Relaxed structures from a DFT study of the reaction O-H* + BCl3 → O-BCl2* + HCl (first ligand exchange) on hydroxylated wurtzite ZnO(10-10), with 3.0 terminal OH, 3.0 bridging OH and 3.0 H2O per nm²

They can include metastable forms and reference structures, such as a clean host or a free molecule. Learned potentials proposed many of the starting structures, and made any amorphous part.

A slab (BCl3H32O80Zn64), relaxed in r2SCAN+rVV10 with the first 88 atoms held:
180
Lattice="12.9027 0 0 0 10.3924 0 0 0 30" pbc="T T F"
H 1.854 4.167 6.003
H 8.318 4.17 6.008
H 1.847 9.373 6
H 8.319 9.37 6.008
H 6.069 4.037 6.57
H 12.515 4.037 6.569
H 6.075 9.238 6.571
H 12.517 9.236 6.568
O 1.286 4.003 6.761
O 5.088 4.026 6.765
O 7.744 4.007 6.762
O 11.533 4.026 6.764
O 1.282 9.206 6.76
O 5.092 9.226 6.764
O 7.747 9.205 6.763
O 11.533 9.224 6.76
H 4.942 3.122 7.176
H 11.389 3.121 7.174
H 4.946 8.321 7.171
H 11.388 8.32 7.169
H 1.544 2.453 7.562
H 7.999 2.456 7.565
H 1.546 7.647 7.561
H 8.002 7.651 7.565
O 4.84 1.925 8.349
O 11.291 1.925 8.347
Zn 1.596 5.087 8.326
Zn 8.048 5.091 8.327
O 4.841 7.121 8.347
O 11.292 7.121 8.347
Zn 1.595 10.286 8.326
Zn 8.048 10.287 8.33
Zn 4.858 0.016 8.387
Zn 11.307 0.016 8.384
O 1.598 1.899 8.387
O 8.049 1.902 8.389
Zn 4.857 5.212 8.388
Zn 11.308 5.212 8.388
O 1.599 7.095 8.386
O 8.051 7.097 8.39
Zn 3.285 2.573 9.286
Zn 6.37 2.577 9.334
Zn 9.738 2.574 9.289
Zn 12.822 2.575 9.333
O 3.223 4.545 9.29
O 9.675 4.546 9.292
Zn 3.287 7.769 9.285
Zn 6.372 7.772 9.333
Zn 9.739 7.77 9.288
Zn 12.823 7.772 9.332
O 3.223 9.742 9.289
O 9.676 9.742 9.292
O 0.008 4.541 9.365
O 6.46 4.542 9.366
O 0.007 9.737 9.365
O 6.46 9.737 9.367
O 3.217 1.942 11.145
O 9.669 1.943 11.146
O 3.217 7.139 11.144
O 9.669 7.139 11.147
O 0 1.941 11.18
O 6.451 1.942 11.181
Zn 0.002 5.164 11.217
Zn 3.221 5.161 11.169
Zn 6.453 5.164 11.218
Zn 9.673 5.161 11.171
O 0 7.138 11.18
O 6.451 7.138 11.181
Zn 0.001 10.359 11.217
Zn 3.221 10.357 11.169
Zn 6.452 10.36 11.218
Zn 9.673 10.357 11.171
Zn 1.617 2.58 12.08
Zn 4.825 2.575 12.082
Zn 8.068 2.58 12.08
Zn 11.278 2.576 12.082
O 1.624 4.546 12.136
O 4.824 4.545 12.131
O 8.075 4.546 12.136
O 11.277 4.545 12.132
Zn 1.617 7.776 12.079
Zn 4.826 7.771 12.081
Zn 8.068 7.777 12.08
Zn 11.279 7.772 12.082
O 1.623 9.742 12.136
O 4.824 9.74 12.131
O 8.075 9.743 12.136
O 11.276 9.74 12.132
O 1.607 7.157 13.949
O 11.28 7.152 13.949
Zn 1.6 0.001 13.981
O 1.599 1.97 13.951
O 4.845 1.963 13.96
O 8.052 1.964 13.95
O 11.289 1.96 13.955
Zn 1.616 5.191 13.986
Zn 4.846 5.195 13.98
Zn 8.063 5.189 13.99
Zn 11.286 5.18 13.986
O 4.85 7.163 13.967
O 8.034 7.156 13.958
Zn 4.849 10.377 13.987
Zn 8.064 10.385 13.989
Zn 11.283 10.38 13.984
Zn 3.216 2.59 14.865
Zn 6.458 2.575 14.913
Zn 9.668 2.582 14.89
Zn 12.894 2.577 14.913
O 0.01 4.553 14.907
O 3.237 4.566 14.927
O 6.444 4.559 14.946
O 9.669 4.554 14.908
Zn 3.22 7.788 14.879
Zn 9.658 7.774 14.889
Zn 12.892 7.78 14.886
O 9.671 9.747 14.902
O 0 9.756 14.914
O 3.215 9.757 14.882
O 6.46 9.75 14.926
Zn 6.452 7.775 14.954
Zn 3.271 -0.001 16.724
O 9.655 1.939 16.725
O 3.191 1.977 16.716
Zn 3.224 5.241 16.745
O 12.887 7.148 16.745
O 3.2 7.176 16.737
O 9.643 7.157 16.728
O 6.469 1.961 16.789
O 12.895 1.959 16.785
Zn 6.483 5.22 16.774
Zn 9.764 5.199 16.763
Zn 12.829 5.181 16.763
Zn 6.42 10.362 16.794
Zn 9.744 10.366 16.759
Zn 12.818 10.384 16.774
O 6.433 7.163 16.852
Zn 4.821 2.465 17.68
Zn 11.258 2.612 17.706
O 1.619 4.506 17.697
O 4.833 4.469 17.696
O 8.078 4.491 17.695
O 11.3 4.516 17.708
Zn 1.571 7.735 17.73
Zn 11.265 7.812 17.693
O 1.608 9.723 17.681
O 8.081 9.686 17.711
O 11.287 9.72 17.722
O 4.819 9.783 17.673
Zn 1.598 2.5 17.776
Zn 8.089 2.502 17.797
Zn 4.805 7.877 17.753
Zn 8.074 7.688 17.876
H 1.603 5.07 18.521
H 8.201 5.075 18.514
H 8.121 10.249 18.534
H 1.662 10.275 18.51
H 4.91 4.798 18.618
H 11.186 0.523 18.92
H 11.328 5.739 18.923
H 4.729 0.508 18.982
O 1.93 1.406 19.318
O 8.381 1.386 19.328
O 11.036 1.429 19.319
O 8.609 6.472 19.27
O 1.742 6.595 19.282
O 11.173 6.641 19.317
O 4.572 1.423 19.355
O 4.212 6.887 19.361
H 3.587 1.434 19.545
H 10.056 1.432 19.525
H 10.175 6.606 19.5
H 3.188 6.753 19.476
H 7.832 1.541 20.102
H 1.383 1.558 20.094
H 8.05 6.552 20.052
H 1.232 6.796 20.072
Cl 6.278 8.252 20.412
Cl 5.923 5.171 20.59
B 4.985 6.855 20.551
Cl 3.986 7.037 22.065

A slab (BCl3H32O80Zn64), relaxed in r2SCAN+rVV10 with the first 88 atoms held:
180
Lattice="12.9027 0 0 0 10.3924 0 0 0 30" pbc="T T F"
H 1.854 4.167 6.003
H 8.318 4.17 6.008
H 1.847 9.373 6
H 8.319 9.37 6.008
H 6.069 4.037 6.57
H 12.515 4.037 6.569
H 6.075 9.238 6.571
H 12.517 9.236 6.568
O 1.286 4.003 6.761
O 5.088 4.026 6.765
O 7.744 4.007 6.762
O 11.533 4.026 6.764
O 1.282 9.206 6.76
O 5.092 9.226 6.764
O 7.747 9.205 6.763
O 11.533 9.224 6.76
H 4.942 3.122 7.176
H 11.389 3.121 7.174
H 4.946 8.321 7.171
H 11.388 8.32 7.169
H 1.544 2.453 7.562
H 7.999 2.456 7.565
H 1.546 7.647 7.561
H 8.002 7.651 7.565
O 4.84 1.925 8.349
O 11.291 1.925 8.347
Zn 1.596 5.087 8.326
Zn 8.048 5.091 8.327
O 4.841 7.121 8.347
O 11.292 7.121 8.347
Zn 1.595 10.286 8.326
Zn 8.048 10.287 8.33
Zn 4.858 0.016 8.387
Zn 11.307 0.016 8.384
O 1.598 1.899 8.387
O 8.049 1.902 8.389
Zn 4.857 5.212 8.388
Zn 11.308 5.212 8.388
O 1.599 7.095 8.386
O 8.051 7.097 8.39
Zn 3.285 2.573 9.286
Zn 6.37 2.577 9.334
Zn 9.738 2.574 9.289
Zn 12.822 2.575 9.333
O 3.223 4.545 9.29
O 9.675 4.546 9.292
Zn 3.287 7.769 9.285
Zn 6.372 7.772 9.333
Zn 9.739 7.77 9.288
Zn 12.823 7.772 9.332
O 3.223 9.742 9.289
O 9.676 9.742 9.292
O 0.008 4.541 9.365
O 6.46 4.542 9.366
O 0.007 9.737 9.365
O 6.46 9.737 9.367
O 3.217 1.942 11.145
O 9.669 1.943 11.146
O 3.217 7.139 11.144
O 9.669 7.139 11.147
O 0 1.941 11.18
O 6.451 1.942 11.181
Zn 0.002 5.164 11.217
Zn 3.221 5.161 11.169
Zn 6.453 5.164 11.218
Zn 9.673 5.161 11.171
O 0 7.138 11.18
O 6.451 7.138 11.181
Zn 0.001 10.359 11.217
Zn 3.221 10.357 11.169
Zn 6.452 10.36 11.218
Zn 9.673 10.357 11.171
Zn 1.617 2.58 12.08
Zn 4.825 2.575 12.082
Zn 8.068 2.58 12.08
Zn 11.278 2.576 12.082
O 1.624 4.546 12.136
O 4.824 4.545 12.131
O 8.075 4.546 12.136
O 11.277 4.545 12.132
Zn 1.617 7.776 12.079
Zn 4.826 7.771 12.081
Zn 8.068 7.777 12.08
Zn 11.279 7.772 12.082
O 1.623 9.742 12.136
O 4.824 9.74 12.131
O 8.075 9.743 12.136
O 11.276 9.74 12.132
O 8.047 1.963 13.949
O 8.04 7.157 13.943
O 11.289 7.153 13.948
O 1.609 1.963 13.953
O 4.834 1.957 13.954
O 11.293 1.961 13.953
Zn 1.618 5.193 13.99
Zn 4.832 5.186 13.987
Zn 8.058 5.19 13.984
Zn 11.296 5.182 13.983
O 1.624 7.163 13.964
O 4.821 7.159 13.973
Zn 1.625 10.383 13.994
Zn 4.829 10.374 13.988
Zn 8.056 10.389 13.986
Zn 11.289 10.383 13.981
Zn 0 2.582 14.901
Zn 3.222 2.602 14.882
Zn 6.444 2.569 14.915
Zn 9.665 2.579 14.872
O 6.451 4.547 14.908
O 0.01 4.559 14.924
O 3.22 4.58 14.945
O 9.673 4.551 14.888
Zn 0 7.783 14.878
Zn 6.443 7.785 14.908
Zn 9.658 7.785 14.854
O 3.224 9.73 14.922
O 0.004 9.758 14.911
O 6.452 9.761 14.92
O 9.67 9.755 14.898
Zn 3.22 7.757 14.956
Zn 9.737 0.005 16.746
O 3.227 1.964 16.719
O 9.654 1.968 16.721
Zn 9.741 5.181 16.729
O 9.647 7.142 16.691
O 12.89 7.15 16.743
Zn 3.326 0 16.763
Zn 12.814 0.013 16.764
O 6.45 1.961 16.79
O 12.88 1.98 16.778
Zn 3.3 5.184 16.812
Zn 6.404 5.188 16.754
Zn 12.84 5.184 16.781
O 6.451 7.157 16.767
Zn 6.395 10.379 16.785
O 3.184 7.156 16.865
Zn 11.244 7.839 17.612
O 1.609 9.772 17.648
Zn 1.616 2.459 17.74
Zn 4.825 2.616 17.72
Zn 11.256 2.634 17.707
O 1.607 4.489 17.709
O 4.864 4.529 17.726
O 8.073 4.515 17.688
O 11.28 4.547 17.721
Zn 1.561 7.787 17.734
O 4.854 9.726 17.73
O 8.074 9.697 17.691
O 11.277 9.736 17.707
Zn 8.066 2.509 17.77
Zn 8.066 7.685 17.759
Zn 4.848 7.825 17.778
H 8.15 5.082 18.504
H 8.122 10.248 18.518
H 1.664 10.276 18.505
H 1.683 4.792 18.638
H 5.051 5.619 18.842
H 11.187 5.699 18.81
H 4.739 0.538 18.949
H 11.182 0.549 18.931
O 11.102 6.614 19.25
O 1.95 1.434 19.319
O 4.583 1.446 19.334
O 8.38 1.417 19.32
O 11.024 1.454 19.319
O 5.222 6.525 19.281
O 8.487 6.622 19.308
H 3.595 1.454 19.524
H 10.04 1.457 19.515
H 10.132 6.661 19.517
O 0.826 7.247 19.516
H 12.787 7.015 19.67
H 4.565 6.611 19.99
H 7.88 6.726 20.046
H 1.415 1.597 20.1
H 7.825 1.575 20.089
Cl 3.039 8.409 20.437
Cl 2.494 5.381 20.624
B 1.67 7.125 20.673
Cl 0.776 7.345 22.23

A slab (BCl3H32O80Zn64), relaxed in r2SCAN+rVV10 with the first 88 atoms held:
180
Lattice="12.9027 0 0 0 10.3924 0 0 0 30" pbc="T T F"
H 1.854 4.167 6.003
H 8.318 4.17 6.008
H 1.847 9.373 6
H 8.319 9.37 6.008
H 6.069 4.037 6.57
H 12.515 4.037 6.569
H 6.075 9.238 6.571
H 12.517 9.236 6.568
O 1.286 4.003 6.761
O 5.088 4.026 6.765
O 7.744 4.007 6.762
O 11.533 4.026 6.764
O 1.282 9.206 6.76
O 5.092 9.226 6.764
O 7.747 9.205 6.763
O 11.533 9.224 6.76
H 4.942 3.122 7.176
H 11.389 3.121 7.174
H 4.946 8.321 7.171
H 11.388 8.32 7.169
H 1.544 2.453 7.562
H 7.999 2.456 7.565
H 1.546 7.647 7.561
H 8.002 7.651 7.565
O 4.84 1.925 8.349
O 11.291 1.925 8.347
Zn 1.596 5.087 8.326
Zn 8.048 5.091 8.327
O 4.841 7.121 8.347
O 11.292 7.121 8.347
Zn 1.595 10.286 8.326
Zn 8.048 10.287 8.33
Zn 4.858 0.016 8.387
Zn 11.307 0.016 8.384
O 1.598 1.899 8.387
O 8.049 1.902 8.389
Zn 4.857 5.212 8.388
Zn 11.308 5.212 8.388
O 1.599 7.095 8.386
O 8.051 7.097 8.39
Zn 3.285 2.573 9.286
Zn 6.37 2.577 9.334
Zn 9.738 2.574 9.289
Zn 12.822 2.575 9.333
O 3.223 4.545 9.29
O 9.675 4.546 9.292
Zn 3.287 7.769 9.285
Zn 6.372 7.772 9.333
Zn 9.739 7.77 9.288
Zn 12.823 7.772 9.332
O 3.223 9.742 9.289
O 9.676 9.742 9.292
O 0.008 4.541 9.365
O 6.46 4.542 9.366
O 0.007 9.737 9.365
O 6.46 9.737 9.367
O 3.217 1.942 11.145
O 9.669 1.943 11.146
O 3.217 7.139 11.144
O 9.669 7.139 11.147
O 0 1.941 11.18
O 6.451 1.942 11.181
Zn 0.002 5.164 11.217
Zn 3.221 5.161 11.169
Zn 6.453 5.164 11.218
Zn 9.673 5.161 11.171
O 0 7.138 11.18
O 6.451 7.138 11.181
Zn 0.001 10.359 11.217
Zn 3.221 10.357 11.169
Zn 6.452 10.36 11.218
Zn 9.673 10.357 11.171
Zn 1.617 2.58 12.08
Zn 4.825 2.575 12.082
Zn 8.068 2.58 12.08
Zn 11.278 2.576 12.082
O 1.624 4.546 12.136
O 4.824 4.545 12.131
O 8.075 4.546 12.136
O 11.277 4.545 12.132
Zn 1.617 7.776 12.079
Zn 4.826 7.771 12.081
Zn 8.068 7.777 12.08
Zn 11.279 7.772 12.082
O 1.623 9.742 12.136
O 4.824 9.74 12.131
O 8.075 9.743 12.136
O 11.276 9.74 12.132
O 1.592 1.967 13.95
O 4.844 1.96 13.957
O 8.052 1.967 13.952
O 11.29 1.959 13.955
Zn 1.606 5.192 13.983
Zn 4.845 5.202 13.974
Zn 8.061 5.191 13.988
Zn 11.286 5.184 13.986
O 1.606 7.158 13.955
O 4.848 7.168 13.965
O 8.043 7.156 13.956
O 11.289 7.155 13.958
Zn 1.594 10.39 13.983
Zn 4.844 10.374 13.988
Zn 8.073 10.388 13.986
Zn 11.292 10.378 13.986
Zn 3.213 2.58 14.86
Zn 6.454 2.574 14.909
Zn 9.671 2.584 14.886
Zn 12.893 2.578 14.92
O 0.005 4.556 14.916
O 3.236 4.557 14.903
O 6.44 4.557 14.939
O 9.666 4.557 14.909
Zn 3.219 7.794 14.885
Zn 6.456 7.789 14.937
Zn 9.663 7.773 14.895
Zn 12.899 7.774 14.916
O 9.677 9.746 14.899
O 0.001 9.751 14.927
O 3.209 9.761 14.886
O 6.465 9.762 14.916
Zn 3.264 0.011 16.733
O 9.656 1.947 16.724
O 3.19 1.991 16.718
Zn 3.206 5.225 16.71
O 3.223 7.16 16.738
O 9.643 7.152 16.738
O 6.457 1.988 16.795
O 12.891 1.95 16.787
Zn 6.479 5.225 16.759
Zn 9.752 5.193 16.763
Zn 12.824 5.185 16.776
O 0.006 7.153 16.787
O 6.443 7.163 16.821
Zn 6.422 10.382 16.784
Zn 9.76 10.374 16.751
Zn 12.829 10.372 16.793
O 4.823 9.794 17.636
Zn 4.81 2.474 17.696
Zn 11.259 2.611 17.709
O 1.616 4.493 17.673
O 4.827 4.506 17.731
O 8.062 4.496 17.707
O 11.288 4.517 17.713
Zn 11.265 7.809 17.708
Zn 4.825 7.895 17.716
O 1.614 9.706 17.698
O 8.091 9.699 17.68
O 11.288 9.716 17.729
Zn 1.589 2.499 17.78
Zn 8.089 2.503 17.793
Zn 1.616 7.719 17.78
Zn 8.065 7.704 17.857
H 1.637 5.067 18.5
H 8.161 5.091 18.525
H 1.688 10.233 18.537
H 8.127 10.254 18.509
H 4.812 4.952 18.598
H 11.187 0.523 18.927
H 11.255 5.723 18.926
H 4.745 0.547 19.095
O 1.89 6.488 19.248
O 1.942 1.433 19.328
O 8.38 1.381 19.319
O 11.033 1.43 19.322
O 8.474 6.472 19.292
O 11.09 6.625 19.321
O 4.556 1.473 19.388
H 3.409 6.67 19.403
O 4.418 6.873 19.395
H 10.052 1.43 19.526
H 10.102 6.596 19.507
H 3.561 1.457 19.563
H 7.816 1.496 20.089
H 1.401 1.57 20.11
H 1.5 6.726 20.095
H 7.94 6.668 20.071
Cl 6.347 8.583 20.264
B 4.722 7.631 20.597
Cl 3.375 8.915 20.872
Cl 4.923 6.535 22.046

A slab (BCl3H32O80Zn64), relaxed in r2SCAN+rVV10 with the first 88 atoms held:
180
Lattice="12.9027 0 0 0 10.3924 0 0 0 30" pbc="T T F"
H 1.854 4.167 6.003
H 8.318 4.17 6.008
H 1.847 9.373 6
H 8.319 9.37 6.009
H 6.069 4.037 6.57
H 12.515 4.037 6.569
H 6.075 9.238 6.571
H 12.516 9.236 6.568
O 1.286 4.004 6.761
O 5.088 4.026 6.765
O 7.744 4.007 6.762
O 11.533 4.026 6.764
O 1.282 9.206 6.76
O 5.092 9.226 6.764
O 7.748 9.205 6.763
O 11.533 9.224 6.76
H 4.942 3.122 7.176
H 11.389 3.121 7.174
H 4.946 8.321 7.171
H 11.388 8.32 7.169
H 1.544 2.453 7.562
H 7.999 2.456 7.565
H 1.546 7.647 7.561
H 8.002 7.651 7.565
O 4.84 1.925 8.349
O 11.291 1.925 8.347
Zn 1.596 5.087 8.326
Zn 8.048 5.091 8.327
O 4.842 7.121 8.347
O 11.292 7.121 8.347
Zn 1.596 10.286 8.326
Zn 8.048 10.287 8.33
Zn 4.858 0.016 8.388
Zn 11.308 0.016 8.384
O 1.598 1.9 8.387
O 8.049 1.902 8.39
Zn 4.858 5.212 8.388
Zn 11.308 5.212 8.388
O 1.599 7.095 8.386
O 8.051 7.097 8.39
Zn 3.285 2.573 9.286
Zn 6.37 2.577 9.334
Zn 9.738 2.574 9.288
Zn 12.822 2.575 9.333
O 3.223 4.545 9.29
O 9.675 4.546 9.292
Zn 3.287 7.769 9.285
Zn 6.372 7.772 9.333
Zn 9.739 7.77 9.288
Zn 12.823 7.772 9.332
O 3.223 9.742 9.289
O 9.676 9.742 9.292
O 0.008 4.541 9.365
O 6.46 4.542 9.366
O 0.007 9.737 9.365
O 6.46 9.737 9.367
O 3.217 1.942 11.145
O 9.669 1.943 11.146
O 3.217 7.139 11.144
O 9.669 7.139 11.147
O 0 1.941 11.18
O 6.451 1.942 11.182
Zn 0.002 5.164 11.217
Zn 3.221 5.161 11.169
Zn 6.453 5.164 11.218
Zn 9.673 5.161 11.171
O 0 7.138 11.18
O 6.451 7.138 11.181
Zn 0.001 10.359 11.217
Zn 3.221 10.357 11.169
Zn 6.452 10.36 11.218
Zn 9.673 10.357 11.171
Zn 1.617 2.58 12.08
Zn 4.825 2.576 12.082
Zn 8.068 2.58 12.08
Zn 11.278 2.576 12.082
O 1.624 4.546 12.136
O 4.824 4.545 12.131
O 8.075 4.546 12.136
O 11.277 4.545 12.132
Zn 1.617 7.776 12.079
Zn 4.826 7.771 12.081
Zn 8.068 7.777 12.08
Zn 11.279 7.772 12.082
O 1.624 9.742 12.136
O 4.824 9.74 12.131
O 8.075 9.743 12.136
O 11.276 9.74 12.132
O 1.607 7.156 13.948
O 11.28 7.151 13.949
Zn 1.6 0.001 13.981
O 1.599 1.97 13.951
O 4.845 1.962 13.96
O 8.052 1.963 13.95
O 11.289 1.96 13.955
Zn 1.616 5.19 13.986
Zn 4.846 5.195 13.98
Zn 8.062 5.189 13.99
Zn 11.286 5.18 13.986
O 4.85 7.163 13.967
O 8.034 7.155 13.958
Zn 4.848 10.376 13.986
Zn 8.064 10.385 13.989
Zn 11.282 10.38 13.984
Zn 3.216 2.589 14.865
Zn 6.458 2.575 14.913
Zn 9.668 2.582 14.89
Zn 12.894 2.577 14.914
O 0.01 4.552 14.907
O 3.237 4.565 14.927
O 6.444 4.558 14.946
O 9.669 4.554 14.908
Zn 3.22 7.788 14.879
Zn 9.658 7.773 14.889
Zn 12.892 7.779 14.886
O 9.67 9.747 14.902
O 0 9.755 14.914
O 3.214 9.757 14.883
O 6.46 9.75 14.926
Zn 6.452 7.775 14.955
Zn 3.271 0 16.724
O 9.656 1.939 16.725
O 3.191 1.977 16.716
Zn 3.224 5.24 16.746
O 12.886 7.148 16.744
O 3.2 7.176 16.737
O 9.643 7.156 16.728
O 6.469 1.961 16.789
O 12.896 1.959 16.785
Zn 6.483 5.22 16.775
Zn 9.763 5.198 16.764
Zn 12.829 5.18 16.763
Zn 6.42 10.361 16.794
Zn 9.744 10.366 16.758
Zn 12.818 10.383 16.775
O 6.433 7.163 16.852
Zn 4.822 2.464 17.682
Zn 11.258 2.612 17.706
O 1.619 4.507 17.697
O 4.833 4.469 17.698
O 8.078 4.49 17.695
O 11.299 4.515 17.708
Zn 1.571 7.734 17.729
Zn 11.264 7.812 17.693
O 1.607 9.723 17.682
O 8.081 9.685 17.711
O 11.287 9.719 17.721
O 4.818 9.783 17.673
Zn 1.598 2.501 17.776
Zn 8.09 2.5 17.797
Zn 4.805 7.877 17.752
Zn 8.073 7.687 17.876
H 1.603 5.071 18.521
H 8.201 5.074 18.514
H 8.121 10.247 18.535
H 1.662 10.273 18.511
H 4.91 4.798 18.62
H 11.186 0.523 18.92
H 11.328 5.738 18.922
H 4.729 0.509 18.986
O 1.932 1.41 19.32
O 8.381 1.386 19.328
O 11.036 1.429 19.319
O 8.609 6.472 19.271
O 1.739 6.594 19.281
O 11.173 6.64 19.316
O 4.571 1.424 19.356
O 4.212 6.891 19.362
H 3.585 1.436 19.545
H 10.055 1.432 19.524
H 10.175 6.605 19.5
H 3.19 6.756 19.477
H 7.833 1.542 20.102
H 1.388 1.563 20.097
H 8.05 6.552 20.053
H 1.226 6.794 20.07
Cl 6.278 8.255 20.411
Cl 5.92 5.175 20.594
B 4.985 6.86 20.553
Cl 3.986 7.047 22.066

A slab (BCl2H31O80Zn64), relaxed in r2SCAN+rVV10 with the first 88 atoms held:
178
Lattice="12.9027 0 0 0 10.3924 0 0 0 30" pbc="T T F"
H 1.854 4.167 6.003
H 8.318 4.17 6.008
H 1.847 9.373 6
H 8.319 9.37 6.008
H 6.069 4.037 6.57
H 12.515 4.037 6.569
H 6.075 9.238 6.571
H 12.517 9.236 6.568
O 1.286 4.003 6.761
O 5.088 4.026 6.765
O 7.744 4.007 6.762
O 11.533 4.026 6.764
O 1.282 9.206 6.76
O 5.092 9.226 6.764
O 7.747 9.205 6.763
O 11.533 9.224 6.76
H 4.942 3.122 7.176
H 11.389 3.121 7.174
H 4.946 8.321 7.171
H 11.388 8.32 7.169
H 1.544 2.453 7.562
H 7.999 2.456 7.565
H 1.546 7.647 7.561
H 8.002 7.651 7.565
O 4.84 1.925 8.349
O 11.291 1.925 8.347
Zn 1.596 5.087 8.326
Zn 8.048 5.091 8.327
O 4.841 7.121 8.347
O 11.292 7.121 8.347
Zn 1.595 10.286 8.326
Zn 8.048 10.287 8.33
Zn 4.858 0.016 8.387
Zn 11.307 0.016 8.384
O 1.598 1.899 8.387
O 8.049 1.902 8.389
Zn 4.857 5.212 8.388
Zn 11.308 5.212 8.388
O 1.599 7.095 8.386
O 8.051 7.097 8.39
Zn 3.285 2.573 9.286
Zn 6.37 2.577 9.334
Zn 9.738 2.574 9.289
Zn 12.822 2.575 9.333
O 3.223 4.545 9.29
O 9.675 4.546 9.292
Zn 3.287 7.769 9.285
Zn 6.372 7.772 9.333
Zn 9.739 7.77 9.288
Zn 12.823 7.772 9.332
O 3.223 9.742 9.289
O 9.676 9.742 9.292
O 0.008 4.541 9.365
O 6.46 4.542 9.366
O 0.007 9.737 9.365
O 6.46 9.737 9.367
O 3.217 1.942 11.145
O 9.669 1.943 11.146
O 3.217 7.139 11.144
O 9.669 7.139 11.147
O 0 1.941 11.18
O 6.451 1.942 11.181
Zn 0.002 5.164 11.217
Zn 3.221 5.161 11.169
Zn 6.453 5.164 11.218
Zn 9.673 5.161 11.171
O 0 7.138 11.18
O 6.451 7.138 11.181
Zn 0.001 10.359 11.217
Zn 3.221 10.357 11.169
Zn 6.452 10.36 11.218
Zn 9.673 10.357 11.171
Zn 1.617 2.58 12.08
Zn 4.825 2.575 12.082
Zn 8.068 2.58 12.08
Zn 11.278 2.576 12.082
O 1.624 4.546 12.136
O 4.824 4.545 12.131
O 8.075 4.546 12.136
O 11.277 4.545 12.132
Zn 1.617 7.776 12.079
Zn 4.826 7.771 12.081
Zn 8.068 7.777 12.08
Zn 11.279 7.772 12.082
O 1.623 9.742 12.136
O 4.824 9.74 12.131
O 8.075 9.743 12.136
O 11.276 9.74 12.132
O 1.591 1.963 13.953
O 4.849 1.959 13.953
O 8.047 1.964 13.953
O 11.29 1.961 13.955
Zn 1.602 5.192 13.987
Zn 4.848 5.181 13.984
Zn 8.062 5.19 13.99
Zn 11.29 5.182 13.987
O 1.591 7.16 13.954
O 4.853 7.153 13.953
O 8.05 7.16 13.954
O 11.296 7.156 13.963
Zn 1.602 10.385 13.99
Zn 4.847 10.38 13.982
Zn 8.059 10.388 13.99
Zn 11.288 10.38 13.984
Zn 3.225 7.78 14.848
Zn 3.221 2.582 14.861
Zn 6.45 2.578 14.925
Zn 9.665 2.583 14.881
Zn 12.893 2.594 14.909
O 0.002 4.573 14.945
O 3.219 4.554 14.887
O 6.457 4.557 14.928
O 9.673 4.557 14.907
Zn 6.453 7.779 14.924
Zn 9.666 7.782 14.881
Zn 12.896 7.767 14.93
O 3.222 9.749 14.891
O 12.899 9.742 14.922
O 6.455 9.756 14.931
O 9.671 9.754 14.905
Zn 3.323 0.006 16.732
O 3.231 1.964 16.706
O 9.652 1.961 16.727
Zn 3.294 5.17 16.732
O 3.215 7.135 16.694
O 9.661 7.156 16.727
Zn 12.808 0.001 16.771
O 6.442 1.966 16.801
O 12.874 1.968 16.778
Zn 6.395 5.192 16.787
Zn 9.746 5.19 16.756
Zn 12.829 5.182 16.817
O 0.021 7.16 16.839
O 6.442 7.163 16.801
Zn 6.385 10.386 16.795
Zn 9.74 10.39 16.754
O 1.614 9.764 17.643
Zn 1.619 2.454 17.72
Zn 4.815 2.635 17.726
Zn 11.253 2.633 17.712
O 1.62 4.48 17.67
O 4.834 4.545 17.712
O 8.069 4.515 17.701
O 11.275 4.541 17.743
Zn 1.666 7.772 17.659
Zn 4.806 7.825 17.708
Zn 11.256 7.828 17.717
O 4.831 9.725 17.725
O 8.067 9.709 17.7
O 11.277 9.733 17.729
Zn 8.066 2.509 17.775
Zn 8.069 7.706 17.774
H 8.118 5.074 18.524
H 1.672 10.303 18.483
H 8.118 10.269 18.523
H 1.757 4.723 18.613
H 4.626 5.648 18.817
H 4.727 0.542 18.94
H 11.178 0.543 18.923
H 11.173 5.746 18.942
O 4.465 6.567 19.228
O 1.922 1.398 19.298
O 4.58 1.45 19.327
O 8.377 1.412 19.325
O 11.026 1.446 19.324
O 8.378 6.613 19.327
O 11.022 6.654 19.334
H 3.599 1.462 19.527
H 10.043 1.453 19.521
H 10.038 6.66 19.528
O 2.218 7.374 19.544
H 1.388 1.603 20.07
H 7.819 1.569 20.092
B 3.365 6.637 20.139
H 7.816 6.771 20.091
H 1.647 7.695 20.25
Cl 2.758 4.844 20.504
Cl 3.811 7.469 21.727
